Computed values

Within PET-OMAD-S (machine-learned potential), Al4RuMo (Cmmm) is found to have a shear modulus (Hill average) of 57.28 GPa, a Young's modulus (Hill average) of 152.4 GPa, a Poisson's ratio (Hill average) of 0.330, a longitudinal speed of sound in a polycrystal of 6.194 km/s, a transverse speed of sound in a polycrystal of 3.121 km/s and an elastic Debye temperature of 428.7 K.